Task: estimate the rev-vdW-DF2 on r2SCAN+rVV10 geometries result for one CO2 molecule in reduced-density amorphous SiO₂ (bottleneck aperture in one simulation box, ringed by 12 Si and 12 O atoms, centered 2.91 Å from the closest atom of the empty glass, 2.93 Å O-to-O closest contact) (remark: not checked against measurements; the glass is a bond-switching model; one of the path's saddles is unconfirmed, so the barrier may be too low; the top is approximate, as no saddle converged).
Answer: E_a for permeation (highest transition state on the easiest route through the glass vs. the free gas) -0.24 eV and E_TS − E_min for diffusion (TS: highest point of the easiest path through the glass, min: lowest-energy site) 0.13 eV

Q: What does PBE0-D3(BJ) on r2SCAN+rVV10 geometries give for one He atom in porous organosilicate glass (SiCOH) with two methyl groups to three Si (modelled as Si27C18O45H54) (at one cell's bottleneck, centred 2.62 Å from the nearest atom of the undisturbed glass, closest contact He to H 2.72 Å) (remark: not checked against measurements; the glass is a bond-switching model)?
A: The E_a for permeation (highest transition state on the easiest route through the glass vs. the free gas) is -0.03 eV and the E_TS − E_min for diffusion (TS: highest point of the easiest path through the glass, min: lowest-energy site) is 0.01 eV.